Task: estimate the ωB97M-V//r2SCAN+rVV10 result for AlCl3 adsorbed on fluorinated wurtzite ZnO(0001), with 5.6 bridging F per nm² (coverage 0.92 per nm², intact) (remark: not checked against measurements; partly dissociated, with a bond stretched by over 18%; the slab has an unscreened polarization field; counts from the monomer, though the vapour can be largely dimers; at best metastable, as a reacted form is lower in r2SCAN+rVV10; a bond of the surface opens).
Answer: electronic adsorption energy ΔE<sub>ads</sub>, exothermic negative -3.62 eV

Task: estimate the CCSD(T)//PBE0-D3(BJ) result for the gas-phase reaction Zn(NMe2)(OiPr) → Zn(NMe2) + OiPr (remark: not checked against measurements).
Answer: bond dissociation energy at 298 K (as an enthalpy) 386.1 kJ mol⁻¹

Task: estimate the HISS result for Pt on Si's site in 4H-SiC (P63mc) (on the hexagonal site of Si, net spin 2 μB at charge 0 and 3 μB at charge -1) (remark: the spin is unsure).
Answer: mass-weighted structural difference ΔQ = (Σ m<sub>i</sub> ΔR_i²)^½ between charge states 0 and -1 0.71 amu^½ Å and maximum atomic displacement between charge states 0 and -1 0.08 Å

Q: What does PBEsol on r2SCAN+rVV10 geometries give for an unsupported (100) slab of rutile SnO<sub>2</sub> (space group P42/mnm) containing 6 cation layers (2×1 slab model with a 30 Å² cross section, 1 NH<sub>3</sub> added to each of its two faces) (remark: not checked against measurements; sensitive to the arrangement of H)?
A: The abs. face-to-face vacuum-level offset is 0.00 eV.

Q: What does HSE06 on r2SCAN geometries give for an In atom (bonded to 4 O at 2.05 to 2.10 Å) in amorphous InGaZnO4 of low density (5.24 g/cm³) (defect-free, quenched sample 5) (remark: such values missed their lab check, which had only other elements; a learned potential made the glass)?
A: The ¹¹⁵In nuclear quadrupole coupling constant (C_Q) is 321 MHz.

Q: What does rev-vdW-DF2//r2SCAN+rVV10 give for the reaction O-SiMe2(NMe2)* + O3 → O-SiMe2(NMeCH2-OOOH)* (oxidant's insertion; following O-H* + SiMe2(NMe2)2 → O-SiMe2(NMe2)* + HNMe2; the grafted Si is bonded to one O of the surface) on alpha-cristobalite SiO<sub>2</sub> (101) surface, single silanol coverage 4.9 /nm² (periodic surface cell, 1.63 nm²) (remark: not checked against measurements; a lower path may exist; one determinant describes ozone poorly; the surface has already gained unpaired spins)?
A: The energy barrier measured from the adsorbed state is 0.08 eV.

Q: What does scalar-relativistic MP2 give for the silicon–rhodium neutral-atom pair in isolation (lowest-energy electronic solution found, head-on encounter, energy as E<sub>CM</sub>) (remark: not checked against measurements)?
A: The distance of closest approach at 1000 eV is 0.528 Å and the distance of closest approach at 3000 eV is 0.3581 Å.

Q: What does ωB97X-D3(BJ) give for gaseous IrH(acac)(NH2)(CO)2 (acac: acetylacetonate)?
A: The dipole moment μ is 1.61 D.

Q: What does ωB97M-V//ωB97X-D3(BJ) give for the gas-phase dissociative ionization e⁻ + GeMe3(acac) → GeMe2(acac) + CH3⁺ + 2 e⁻ (acac: acetylacetonato) (remark: not checked against measurements)?
A: The thermochemical threshold at 0 K is 12.26 eV.

Task: estimate the rev-vdW-DF2 result for HCl adsorbed on Si-terminated TaSi2(10-12) (remark: this method missed its lab check on binding energies).
Answer: harmonic-oscillator adsorption free energy at 10 Pa, 200 °C 0.71 eV, harmonic-oscillator adsorption free energy at 10 Pa, 300 °C 0.90 eV and harmonic-oscillator adsorption free energy at 10 Pa, 400 °C 1.09 eV

Task: estimate the rev-vdW-DF2 result for HI_ad on the Si-terminated (112) facet of tetragonal MoSi<sub>2</sub> in the presence of 7.3 preadsorbed silicon atoms per nm² (cell cross-section 1.24 nm^2) (remark: this method missed its lab check on clean surfaces; an adsorbed state may be short-lived; the search may have missed a lower arrangement of the layer).
Answer: adsorbate binding energy (negative = attractive) -0.50 eV

Q: What does LAK on r2SCAN geometries give for an O atom (bonded to 1 In, 2 Ga and 1 Zn; 3.73 Å from the defect) at interstitial H (charge +1; as a hydroxyl; nearest metals Zn at 2.2 Å, Ga at 2.4 Å, Zn at 2.4 Å, In at 2.6 Å and In at 2.8 Å) in non-crystalline In–Ga–Zn oxide with [In]:[Ga]:[Zn] = 2:1:1 (remark: such values missed their lab check; a learned potential made the glass)?
A: The ¹⁷O NMR quadrupolar coupling parameter C_Q is 3.57 MHz.